Computed values

| formula | system | theory | remark | log10 of the pseudo-first-order Eyring rate constant per bond in s⁻¹ at 80 °C and 1 mol/L etchant |
|---|---|---|---|---|
| oxidation of the Si–H bond in SiH(OH)2-H by peracetic acid in aqueous solution | 3 further explicit waters, etchant at 1 mol/L, multistep oxidation | DLPNO-CCSD(T)/CBS//B3LYP-D4 plus ωB97M-V/SMD solvation | this method missed its lab check; the change with temperature is unreliable | -3.1 |